{"compound": "bare buckled-dimer Si(100)-p(2×2) + H (1.7 nm⁻²)", "system": "recoil ejection of SiH from the surface, kick along the outward normal to the group SiH as a whole, which has 3 Si-Si bonds to the surface and whose Si lies 1.38 Å below the highest atom, 1.18 nm² cell at 0 K, one trajectory after a recoil of 9.505 eV", "method": "r2SCAN molecular dynamics", "z(6.91 fs) − z(0) for SiH [angstrom]": 0.54, "z(14.36 fs) − z(0) for SiH [angstrom]": 1.06, "z(23.42 fs) − z(0) for SiH [angstrom]": 1.58, "z(32.84 fs) − z(0) for SiH [angstrom]": 2.03, "z(44.25 fs) − z(0) for SiH [angstrom]": 2.50, "z(58.58 fs) − z(0) for SiH [angstrom]": 3.02}